Computed values

Compound	Space group	Case	Method	Surface energy γ [J/m^2]
(010) LaAsTe surface	Pnma, orthorhombic	film 6.2 angstroms in thickness	PET-OMat-S+D3(BJ) (machine-learned potential)	1.21